First-principles data

## Tl2CeNp2S6 (space group C2/m, monoclinic)
r2SCAN+rVV10 results
electron effective mass m*: 1.40 m_e

## EuPdSbO6 (space group P-31c, trigonal)
r2SCAN meta-GGA results
electron effective mass m*: 19.00 m_e

## KCeGeSe4 (space group P21, monoclinic)
r2SCAN+rVV10 results
electron effective mass m*: 5.30 m_e

## C14H12BrNO (space group P-1)
r2SCAN+rVV10 results
electron effective mass m*: 4.70 m_e

## C5H6N2 (space group P212121)
r2SCAN+rVV10 results
electron effective mass m*: 2.70 m_e

## GdBiO2S (space group P3m1, trigonal)
r2SCAN meta-GGA results
electron effective mass m*: 0.68 m_e

## C13H11ClCuN3 (space group Cmc21, orthorhombic)
r2SCAN+rVV10 results
electron effective mass m*: 9.20 m_e

## MnGa2Br4Cl4 (space group C2/m, monoclinic)
r2SCAN+U+rVV10 results
electron effective mass m*: 0.57 m_e

## V4O9 (space group C2/m)
r2SCAN+U results
electron effective mass m*: 5.80 m_e

## Ag3CuS2 (space group P1, triclinic)
r2SCAN meta-GGA results
electron effective mass m*: 0.33 m_e

## LiRuF4 (space group P21/c)
r2SCAN meta-GGA results
electron effective mass m*: 20.00 m_e

## Tm4N2S3 (space group C2/m)
r2SCAN meta-GGA results
electron effective mass m*: 0.99 m_e

## C12H12Cl4N2Pd (space group P-1, triclinic)
r2SCAN+rVV10 results
electron effective mass m*: 1.10 m_e

## Ba2Lu(BO3)2Cl (space group P21/m)
r2SCAN meta-GGA results
electron effective mass m*: 1.00 m_e

## Li3CuV4O12 (space group C2, monoclinic)
r2SCAN meta-GGA results
electron effective mass m*: 3.50 m_e

## Ba4SbAsBr2 (space group P2/m, monoclinic)
r2SCAN+rVV10 results
electron effective mass m*: 0.45 m_e